Calculated properties

[DFT (LDA)] SnGeTe2 in Imma: total-energy difference E − E(ordered R-3m) = 12.60 meV atom⁻¹